amorphous SiO2 with 4.1 OH per nm², reaction O-[C3H9Si]* + WCl5 → O-WCl4* + [C3H9Si]Cl at a full inhibitor layer of (dimethylamino)trimethylsilane (bound by SiMe3(NMe2) + H* → SiC3H9* + C2H7N; 2.8 per nm²), less one molecule per cell,, 1.45 nm² cell by r2SCAN+rVV10 (remark: not checked against measurements; an unconfirmed saddle; one patch of a glass that a learned potential made; the slab has a lower form) → energy of the transition state with respect to the separated reactants 0.89 eV, activation barrier relative to the adsorbed state 1.76 eV
OH-terminated amorphous Al2O3 (7.2 OH nm⁻²), reaction O-H* + Mo(NtBu)2(NMe2)2 → O-Mo(NtBu)2(NMe2)* + HNMe2 (Mo(NtBu)2(NMe2)2 = bis(tert-butylimido)bis(dimethylamido)molybdenum) at a full inhibitor layer of ethanol (bound by EtOH + OH* → C2H5O* + H2O; 5.4 per nm²), supercell area of 1.11 nm² by ωB97M-V//r2SCAN+rVV10 (remark: not checked against measurements; a surface atom is drawn up, over an unknown barrier; an unconfirmed saddle; one patch of a glass that a learned potential made; the slab has a lower form) → energy of the transition state with respect to the separated reactants 1.73 eV, change in transition-state energy on inhibition, inhibited minus uninhibited, most favourable site on each surface 2.97 eV